DFT results

- Ru$_{2}$RhAl$_{3}$ (P4/mmm, No. 123): WC density of electronic states g(E) within roughly 0.2 eV on either side of the Fermi level 0.610 states/eV per atom